compound; system; theory; Cu-O distance (new bond in the first product) [Å]; Cu-O Mayer bond order (new bond in the first product); Hirshfeld charge on the Cu in the first product [e]; H-N distance (new bond in the second product) [Å]; H-N Mayer bond order (new bond in the second product)
gas-phase protolysis Cu(iPr-amd) + CH3CH(CH3)OH → Cu(CH3CH(CH3)O) + HiPr-amd; HiPr-amd: N,N'-diisopropylacetamidine, iPr-amd: N,N'-diisopropylacetamidinate; ωB97X-D3(BJ); 1.80; 0.83; 0.41; 1.01; 0.98